Simulation summary

Formula  Theory  Remark  Binding energy (positive if they attract) (between neutral defects) [eV]
Re_W+V_Se defect complex in free-standing 2H-WSe₂ single layer  r2SCAN+rVV10  not checked against measurements  0.75